First-principles data

Task: estimate the SevenNet-0 (machine-learned potential) result for Co2Pt2PdNi in C2/m (at 6 GPa).
Answer: volume 13.1 Å³ per atom

Q: What does PET-OMat-S (machine-learned potential) give for CoNi5O6 in P-3m1?
A: The volume is 9.5 Å³ per atom.